First-principles data

| crystal | space group | case | theory | remark | result |
|---|---|---|---|---|---|
| bare Mo(110) slab | - | Mo(C6H6)2 adsorbed on a full inhibitor layer of aniline (bound by aniline → C6H6N* + ½ H2; 2.6 per nm²), 1.54 nm² supercell | transition-state theory on optB88-vdW//r2SCAN+rVV10 | not checked against measurements; a structure isn't fully relaxed; with estimated vibrations | k_B T² d ln k_des/dT for molecular desorption at 250 °C 0.60 eV; common logarithm of k_des in s⁻¹ for the molecularly adsorbed species leaving intact at 150 °C 9.3; common logarithm of k_des in s⁻¹ for the molecularly adsorbed species leaving intact at 250 °C 10.7; common logarithm of k_des in s⁻¹ for the molecularly adsorbed species leaving intact at 350 °C 11.6 |
| ytterbium-doped zinc blende AlN, 4.17 at.% on the cation sublattice | - | zero external stress, random alloy modelled by one Al46Yb2N48 SQS | LDA | not checked against measurements | a lattice parameter 4.373 Å |
| bare Cu(111) slab | - | reaction BuCHCH2 → C6H11* + H* (by C-H scission; BuCHCH2 = 1-hexene), at a gas pressure of 10 Pa, in a 0.88 nm² simulation cell | transition-state theory on r2SCAN+rVV10 | this method missed its lab check on sticking probabilities; assumes that the H is carried off | log10 of the net rate per site in s⁻¹ at 150 °C, ignoring competing reactions 1.4; log10 of the net rate per site in s⁻¹ at 250 °C, ignoring competing reactions 1.0; log10 of the net rate per site in s⁻¹ at 350 °C, ignoring competing reactions 0.8; log10 of the net rate per site in s⁻¹ at 450 °C, ignoring competing reactions 0.6 |
| bare Pt(111) | - | one impact of a neutral 6.8 eV Xe atom, incident at 30° from the normal, on a line that passes 0.61 Å from Pt at the top and 0.42 Å from Pt 2.3 Å below the top, slab at 0 K, at the moment of the greatest force on the projectile | RPBE on r2SCAN geometries | not checked against measurements; one trajectory, not a mean | P.E. w.r.t. the resting slab and a non-interacting projectile 5.34 eV |
| amorphous oxide with a metal composition of In:Ga:Zn = 1:4:1 | - | O atom (bonded to 2 In and 1 Ga; 3.64 Å from the defect) at interstitial H (charge -1; as H on metal; nearest metals Ga at 1.5 Å, Zn at 1.7 Å, Ga at 2.9 Å, Ga at 3.3 Å and Ga at 3.4 Å) | HSE06 on r2SCAN geometries | such values missed their lab check; a learned potential made the glass; usually not the lowest form at this charge | C_Q(¹⁷O) 5.03 MHz |
| AlRh | Pm-3m | free-standing (110) slab, 0.63 nm thick,, 3 monolayers | r2SCAN | - | separation of atomic planes 1 and 2 from the top after relaxation 2.079 Å; separation of atomic planes 2 and 3 from the top after relaxation 2.079 Å |
| amorphous form of InGaZnO4 | - | O atom (neighbours Ga at 1.89 Å (which has 4 O), Zn at 1.99 Å (4 O), Zn at 2.12 Å (4 O), In at 2.25 Å (4 O); 5.79 Å from the defect) at an O vacancy holding one H (charge 0; as H on metal; the missing O was bonded to 2 In and 1 Ga; nearest metals Ga at 2.1 Å, Ga at 2.3 Å, In at 2.5 Å, In at 2.7 Å and In at 3.4 Å) | HSE06 on r2SCAN geometries | not checked against measurements; a learned potential made the glass; it may ionize in a larger cell; this form is never the stable one in HSE06 | Fermi contact coupling A_iso of ¹⁷O -166 MHz; smallest-magnitude principal component of the oxygen-17 hyperfine interaction -154 MHz; principal ¹⁷O HFCC (middle in magnitude) -155 MHz; ¹⁷O hyperfine principal value (largest in magnitude) -190 MHz |
| monoclinic HfO2 | P21/c | H-Al pair (H_i–Al_Hf), charge -1, spin 1/2, about C1 symmetry, nucleus: Al with 6 O at 1.87 to 2.13 Å, part of the defect, 4.24 Å from the atom with the most spin | DD-PBE0 on HSE06 geometries | this charge is never the stable one | ²⁷Al nuclear quadrupole coupling constant (NQCC) 6.02 MHz; local spin population from Voronoi analysis 0.000 electrons |